Computed values

| formula | case | functional | remark | result |
|---|---|---|---|---|
| additional H atom in a-Ti47N33O20 | in one cell, at the highest saddle of the easiest endless path, with nearby atoms O 1.24, N 1.37, Ti 2.08, Ti 2.33 Å away | r²SCAN | a learned potential made the glass | Bader charge of H 0.48 e; rough partial volume of H 2.5 Å³; change in the cell's magnetic moment on adding H -0.29 μB; largest displacement of a host atom (one of Ti) 0.48 Å |
| the aqueous cleavage of the Si-H bond of SiH(CH3)2-H (a cluster model of hydrogen-rich SiC or SiCO) by HF2⁻ | 3 further explicit waters, etchant at 1 mol/L, direct path with no adduct | r2SCAN-D4/SMD//B3LYP-D4 | this method missed its lab check | Gibbs energy of the reactant complex relative to the separated reactants (25 °C) 28.2 kJ/mol; Gibbs energy of the transition state relative to the separated reactants (Si-F forms, Si-H breaks and H transfer, 25 °C) 77.5 kJ/mol; Gibbs energy of the product complex relative to the separated reactants (25 °C) -50.3 kJ/mol |